cubic indium(III) phosphide (F-43m), primary knock-on indium atom, 14.3 eV PKA bonded to 4 P, 144-atom supercell, 0 K, recoil along [0.34 0.92 -1], 49° from the direction to a bonded neighbor, impact parameter 1.0 Å relative to the In atom 4.0 Å ahead, single trajectory by r²SCAN molecular dynamics => potential energy relative to the perfect crystal at 76.85 fs 7.68 eV, potential energy relative to the perfect crystal at 113.93 fs 8.81 eV, potential energy relative to the perfect crystal at 169.98 fs 10.71 eV, potential energy relative to the perfect crystal at 248.25 fs 10.49 eV, potential energy relative to the perfect crystal at 374.22 fs 8.65 eV, potential energy relative to the perfect crystal at 560.76 fs 9.21 eV
AlAs (F-43m) with Se replacing 1.56% of the As atoms (3.4×10²⁰ cm⁻³), neutral dopants in a periodic supercell, undoped r2SCAN lattice parameters by DFT-r2SCAN (remark: not checked against measurements) => mean lattice strain Δa/a on cell relaxation -0.021 %, dopant-induced linear strain normalized to dopant density -0.62 Å³, computed bandgap shift caused solely by the dopants' lattice strain -0.001 eV
oxygen interstitial close to the amorphous Al2O3/amorphous In3GaZn2O8 interface, d = 7.3 Å from interface 2 (a-In3GaZn2O8 side), In_1O_1Zn_1 neighbour shell at q = +2, In_2Zn_2 at q = -2 by TASK (remark: one site in one model; shallow levels aren't counted) => most stable defect charge state with the Fermi energy at the amorphous In3GaZn2O8 valence-band edge 1 e, stable charge state at the CBM of amorphous In3GaZn2O8 -2 e
amorphous In-Ga-Zn oxide (In:Ga:Zn = 5:1:6), O atom (bonded to 1 In and 3 Zn; 3.50 Å from the defect) at interstitial H (charge -1; as a hydroxyl; nearest metals Zn at 2.3 Å, Zn at 2.4 Å, Zn at 2.5 Å, In at 2.9 Å and Zn at 2.9 Å) by HSE06 on r²SCAN geometries (remark: such values missed their lab check; a learned potential made the glass; it may ionize in a larger cell; metals trap two of the electrons, and in HSE06 such forms are almost never as stable as charge +1; includes a lasting rearrangement of the glass) => ¹⁷O C_Q 3.46 MHz
layer of atomic H on the ferromagnetic Co(0001) surface, 10.5 hydrogen atoms per square nanometer by rev-vdW-DF2 (remark: this method missed its lab check on pure metals) => Ē_ads per H atom (½ H2(g) reference, negative = exothermic) -0.51 eV
Si vacancy on the Si-terminated (101) surface of C11b MoSi2, without reconstruction, thermodynamically most stable termination by DFT-PBEsol (remark: the same calculation in r2SCAN missed its lab check on pure metals' adatoms; this ideal face wouldn't be stable in equilibrium) => migration barrier along [010] 1.13 eV, migration barrier perpendicular to [010] 1.53 eV
clean Au(111), ordered monolayer of the phosphonic acid C11H26NO3P (R-PO(OH)2 → RPO3H* + ½ H2, R = 11-aminoundecyl), coverage 3.92 molecules nm⁻², 2 per surface cell by rev-vdW-DF2 (remark: not checked against measurements; without the herringbone reconstruction) => reaction energy per molecule relative to the uncoated surface and gas-phase molecules (negative = favorable) -1.34 eV, area-normalised energy of reaction between the uncoated substrate and the vapour (negative when exothermic) -5.2 eV/nm², bare-substrate work function 5.49 eV
monoclinic P21/c ZrO2 with 6.25% cation-site La doping and 1.56% of O sites vacant for charge compensation, epitaxial constraint: polar phase (111), biaxial strain +2%, orientation of lowest energy for this phase, 1 SQS, Zr30La2O63 by DFT (LDA) (remark: not checked against measurements) => ΔE relative to the polar Pca2_1 film -3.1 meV per formula unit
amorphous form of Ga2O3, Ga atom (bonded to 4 O; 3.50 Å from the defect) at interstitial H (charge -1; as a hydroxyl; nearest metals Ga at 2.4 Å, Ga at 2.4 Å, Ga at 2.9 Å, Ga at 3.3 Å and Ga at 3.4 Å) by DFT-r2SCAN (remark: not checked against measurements; a learned potential made the glass; metals trap two of the electrons; includes a lasting rearrangement of the glass; without the cell's charged background, about 0.2 eV higher per unit of positive charge; with the core hole its sign may differ) => Ga 1s binding energy shift in the initial-state approximation, relative to the Ga mean in the pristine film -0.15 eV, Ga 1s BE shift (initial state only, same atom, defective minus pristine) 0.08 eV
tetragonal (P42/nmc) Hf0.5Zr0.5O2 with Al on 6.25% of the cation sites and F on 3.12% of the anion sites, stress-free, one quasi-random Hf15Zr15Al2O62F2 cell by DFT-r2SCAN (remark: not checked against measurements; the tetragonal cell has distorted in this method) => computed VBM–CBM gap (counting any defect levels) 4.60 eV
orthorhombic disilicon dinitride oxide (Cmc21), F atom occupying an O lattice site complexed with a P atom occupying a Si lattice site (F_O–P_Si), charge 0, C1 symmetry, atom: the defect's F, with 1 Si as neighbours by DFT-r2SCAN => Einstein wavenumber ν̃_E in the stiffest direction with the remaining atoms held fixed 716 cm⁻¹, ν̃_E (intermediate-stiffness axis, all other atoms fixed) 227 cm⁻¹, ν̃_E (softest axis, all other atoms fixed) 202 cm⁻¹
amorphous In-Ga-Zn oxide (In:Ga:Zn = 4:1:1), O atom (bonded to 3 In; 3.83 Å from the defect) at an O vacancy (charge +2; the missing O was bonded to 3 In; nearest metals In at 2.3 Å, In at 2.4 Å, In at 2.8 Å, In at 3.6 Å and In at 3.6 Å) by HSE06 on r²SCAN geometries (remark: such values missed their lab check; a learned potential made the glass; includes a lasting rearrangement of the glass) => ¹⁷O C_Q 6.14 MHz
gaseous Zr(OMe)4(PH3), name: tetramethoxo(phosphine)zirconium by binary-encounter-Bethe (BEB) theory on G0W0 levels//ωB97X-D3(BJ) (remark: not checked against measurements) => peak total electron-impact ionisation cross-section 30.0 Å², energy of the electron-impact ionisation cross-section maximum 77 eV
α-cristobalite SiO2(101) with 4.9 single silanols per nm², band of the antisymmetric C-H stretch of CH3 bonded to Si (6 modes per cell) at the reacting site before the step O-SiMe3* + SiH2Cl2 → O-SiH2Cl* + SiMe3Cl (earlier: SiMe3(NMe2) binds at O-H and loses NMe2 as HNMe2), 1.6 nm² cell by r²SCAN+rVV10 (remark: such values missed their lab check in r2SCAN+rVV10) => harmonic frequency ω of the band's lowest-frequency mode 3089 cm⁻¹, upper end of the band's harmonic frequency range 3098 cm⁻¹, harmonic infrared absorption frequency for surface-normal polarisation 3097 cm⁻¹, harmonic vibrational wavenumber for polarisation in the surface plane 3091 cm⁻¹
thermal ALD of Ti5Si3 on Si/Ti-terminated Ti5Si3(0001) from Ti(CH3CH(CH3)O)4, then Si2Cl6, then H2, doses: 10 Pa for 2 s then 100 Pa for 10 s then 100 Pa for 10 s, with 5 s purges by a mean-field microkinetic model on rev-vdW-DF2 (worse than guessing on published processes) (remark: this model missed its lab check; the model has no sink for the precursor's carbon, so any that stays limits growth; some by-products' volatility is assumed; no growth of Ti5Si3; that may be false, as this functional puts deposition too far uphill) => net Si gain per ALD cycle at a substrate temperature of 200 °C 0.00 atoms/nm², net Ti gain per ALD cycle at a substrate temperature of 200 °C -0.0066 atoms/nm²
wurtzite zinc(II) oxide, Li atom occupying a Zn lattice site complexed with a Mg atom occupying a Zn lattice site (Li_Zn–Mg_Zn), charge 0, spin 1/2, about Cs symmetry, nucleus: O with 4 Zn at 1.95 to 1.99 Å, 3.05 Å from the atom with the most spin, mean of 2 alike by DFT-HSE06 => Fermi contact hyperfine coupling a_iso of ¹⁷O -4.05 MHz, A_dip(¹⁷O) (A∥ = A_iso + 2A_dip) -7.97 MHz, ¹⁷O nuclear quadrupole coupling e²Qq/h -0.97 MHz, EFG asymmetry (V_xx − V_yy)/V_zz 0.24, local spin population from Voronoi analysis 0.044 electrons, s-projected spin magnetization within the atom's PAW sphere 0.001 electrons